First-principles data

According to r2SCAN+rVV10, monoclinic ZrO<sub>2</sub> (P21/c) alloyed with Ge at 6.25% of the metal sites (coherent with the (001) plane of the polar phase at -3% biaxial strain, in its own most stable orientation, one SQS supercell (Zr<sub>30</sub>Ge<sub>2</sub>O<sub>64</sub>)) has a Bader charge of Ge (average) of 2.54 e, a Bader charge of Zr (average) of 2.67 e and a Bader charge of O (average) of -1.33 e.